| formula | system | functional | remark | result |
|---|---|---|---|---|
| MoCl5* on H-precovered Mo(110), 5.3 H nm⁻² | 1.12 nm² cell | RPBE//rev-vdW-DF2 | the same calculation in rev-vdW-DF2 missed its lab check on clean surfaces; it may split as it lands | adsorption energy ΔE_ads (exothermic negative) -4.13 eV |
| SiH3 adsorption complex on fully NH-terminated TiN(111), the NH sitting in the following N layer positions | coverage 1.08 per nm², intact | r2SCAN+rVV10 | not checked against measurements; an idealized termination | adsorbate binding energy Eb (more negative = stronger binding) -1.81 eV |
| SiMe4 adsorbed on a free sheet of graphene | coverage 0.77 per nm², intact | RPBE-D3//r2SCAN+rVV10 | not checked against measurements | adsorbate binding energy Eb (more negative = stronger binding) -0.36 eV |
| SiH3(NiPr2) adsorbed on α-cristobalite SiO2(101) with 4.9 Si-CH3 per nm² | coverage 0.61 per nm², intact | RPBE-D3//r2SCAN+rVV10 | not checked against measurements | adsorbate binding energy Eb (more negative = stronger binding) -0.45 eV |
| RuO4(ads) on surface-fluorinated monoclinic-phase HfO2(-111) with 18.3 F per 100 Å² | coverage 0.76 per nm², intact | RPA@PBEsol//r2SCAN+rVV10 | not checked against measurements; the surface is metastable, as it has a lower form; a bond of the surface opens | adsorbate binding energy Eb (more negative = stronger binding) -0.59 eV |
| SiMe3Cl adsorbed on β-Si3N4(0001) with 6.0 F and 6.0 NH per nm² | coverage 0.67 per nm², intact | RPBE-D3//r2SCAN+rVV10 | not checked against measurements | adsorbate binding energy Eb (more negative = stronger binding) -0.42 eV |
| Ti(NMe2)4 adsorbed on a free monolayer of WSe2 | coverage 0.66 per nm², intact | ωB97M-V//r2SCAN+rVV10 | not checked against measurements | adsorbate binding energy Eb (more negative = stronger binding) -0.82 eV |
| MoF6 adsorbate on a clean TiO2(101) substrate (anatase phase) | coverage 0.86 per nm², intact | RPA@PBEsol//r2SCAN+rVV10 | not checked against measurements; at best metastable, as a reacted form is lower in r2SCAN+rVV10 | adsorbate binding energy Eb (more negative = stronger binding) -0.39 eV |
| SiMe3Cl adsorbed on amorphous Si2N2O with 1.7 NH2, 3.4 OH and 3.4 NH per nm² | coverage 0.85 per nm², intact | RPBE-D3//r2SCAN+rVV10 | not checked against measurements; one small patch, and a learned potential made the glass; the surface is metastable, as it has a lower form | adsorbate binding energy Eb (more negative = stronger binding) -0.59 eV |
| O3 adsorbed on hydroxylated rutile SnO2(110), with 4.7 terminal OH and 4.7 bridging OH per nm² | coverage 0.78 per nm², intact | ωB97M-V//r2SCAN+rVV10 | not checked against measurements; depends on the slab's thickness | adsorbate binding energy Eb (more negative = stronger binding) -0.24 eV |
| SiH(NMe2)3 adsorbed on bare monoclinic ZrO2(-111) | coverage 0.75 per nm², intact | rev-vdW-DF2//r2SCAN+rVV10 | not checked against measurements | adsorbate binding energy Eb (more negative = stronger binding) -1.47 eV |
| MoF6 adsorbed on bare cubic TaN(100), distorted | coverage 0.65 per nm², intact | r2SCAN+rVV10 | this method missed its lab check; the thin slab distorts; the surface is metastable, as it has a lower form; at best metastable, as a reacted form is lower in r2SCAN+rVV10 | adsorbate binding energy Eb (more negative = stronger binding) -5.85 eV |
| OsO4 adsorbed on the bare (111) facet of Cu | coverage 1.14 per nm², intact | vdW-DF2 | the same calculation in r2SCAN+rVV10 missed its lab check | adsorbate binding energy Eb (more negative = stronger binding) -0.59 eV |
| HCl on fluorinated bixbyite In2O3(111) (10.1 F/nm²) | coverage 0.56 per nm², intact | ωB97M-V//r2SCAN+rVV10 | not checked against measurements; one of several forms of this termination; at best metastable, as a reacted form is lower in r2SCAN+rVV10 | adsorbate binding energy Eb (more negative = stronger binding) -0.44 eV |
| SiH(NMe2)3 adsorbed on bare Rh(111) | coverage 1.01 per nm², intact | r2SCAN+rVV10 | this method missed its lab check; partly dissociated, with a bond stretched by over 18%; at best metastable, as a reacted form is lower in r2SCAN+rVV10 | adsorbate binding energy Eb (more negative = stronger binding) -2.67 eV |
| adsorbed MoO2Cl2 on tetragonal MoSi2(112) (Si termination, 7.3 O/nm² preadsorbed) | 1.24 nm² cell | optB88-vdW//rev-vdW-DF2 | the same calculation in rev-vdW-DF2 missed its lab check on clean surfaces; the surface itself rearranges; an adsorbed state may be short-lived; it may split as it lands; the layer has a lower arrangement that the search missed; may include a further rebuilding of the surface | adsorption energy ΔE_ads (exothermic negative) -3.48 eV |